formula; space group; theory; remark; single-crystal elastic constant C11 [GPa]; single-crystal elastic constant C12 [GPa]; single-crystal elastic constant C13 [GPa]; single-crystal elastic constant C33 [GPa]; single-crystal elastic constant C44 [GPa]; single-crystal elastic constant C14 [GPa]
Sc2S3 (scandium(III) sulfide); #166; r2SCAN+rVV10; elastically unstable; 119; 29.9; 7.7; 34.4; -5.7; -0.1